{"compound": "In solute at the (20-21)[1-210] symmetrical tilt grain boundary in hcp Ru", "system": "replacing Ru at the most compressed boundary site, coverage of one solute atom per 0.72 nm²", "method": "DFT-r2SCAN", "remark": "this method missed its lab check", "energy of the segregated solute minus that of the solute on a substitutional site in bulk Ru [eV]": -0.05}